Computed values

Formula & Space group & Case & Functional & Closest rhodium–sulfur distance, charge state +2 [angstrom] & Rh off-site displacement, q = +2 [angstrom] & Closest rhodium–sulfur distance, charge state +1 [angstrom] & Rh off-site displacement, q = +1 [angstrom] & Closest rhodium–sulfur distance, charge state 0 [angstrom] & Rh off-site displacement, q = 0 [angstrom] \\
\hline
zinc-blende ZnS & F-43m & Rh on Zn's site & DD-RSH-CAM & 2.23 & 0.08 & 2.27 & 0.03 & 2.37 & 0.02 \\